Fe2CoPt3Ni2 (Pmm2), +1.5% biaxial strain in the (001) plane; DFT (PBEsol); largest spin moment on one atom 3.026 μB; mean in-plane stress, positive in tension 4.612 GPa
InGaTe2, sheet; HSE06@PBE (remark: doubtful); ionization potential 5.7 eV
Mn2NiO3 (P-3m1); rigid-ion Morse (force field); elastic constant C44 88.21 GPa; Poisson's ratio (Hill average) 0.254; longitudinal speed of sound in a polycrystal 6.710 km/s; transverse speed of sound in a polycrystal 3.856 km/s; elastic Debye temperature 585.7 K
ordered Ta0.5Nb0.5Ru (P4/mmm), +0.8% biaxial strain in the (001) plane; rev-vdW-DF2; density of states within about 0.2 eV of the Fermi level 0.880 states/eV per atom; mean Fermi velocity 3.847 10⁵ m/s
ordered AlP0.5As0.5 (P-4m2); DFT (PBEsol); hole mass (harmonic mean over directions) 0.281 m_e
In2GaSb3 (Imm2); DFT (r2SCAN) (remark: doubtful: the gap is so narrow that the bands may be crossed or inverted); calculated smallest direct gap 0.069 eV
InSbSe2Te, two-dimensional (2D) nanosheet; hybrid DFT (HSE06); calculated smallest direct gap 1.640 eV
Fe3PtNi (P4mm), +2.4% uniaxial strain along [001]; PET-OMat-S (machine-learned potential); energy relative to the unstrained cell 1.777 meV/atom; uniaxial stress, positive in tension 1.651 GPa